Computed values

Compound	Space group	System	Theory	Remark	Result
InAl4N5	No. 44	-2% (001) biaxial strain	PET-MAD-S 1.6 (machine-learned potential)	-	Tr(κ_L)/3 at 300 K 84.86 W m⁻¹ K⁻¹; direction-averaged lattice contribution to the thermal conductivity at 300 K with every element isotopically pure 85.21 W m⁻¹ K⁻¹
CaTe	P63/mmc	at 1.5 GPa, started as wurtzite	DFT-r2SCAN	without LO-TO splitting	ω_max(Γ) 189 1/cm
Cs3TeO4F	P-43m	-1.5% biaxial strain in the (111) plane	rMS-RPBEl	-	V/N 29.1 Å^3/atom
CaRu3B2	No. 191	-	RPA@r2SCAN	-	formation energy -0.21 eV/atom
NiSbTe	Pmn21	-	N12	-	density of states within about 0.2 eV of the Fermi energy 0.542 states/eV per atom
YTeH	P-6m2	-3.6% uniaxial strain along [0001], other dimensions held	DFT-r2SCAN	-	strain energy E_s 12.95 meV/atom; uniaxial tensile stress (negative in compression) -5.936 GPa
Sc2O2ClBr	Pmm2	-	DFT (LDA)	-	V/N 18.3 Å^3/atom
TaVIr2O8	No. 71	+0.5% (001) biaxial strain	HISS	-	V/N 10.7 Å^3/atom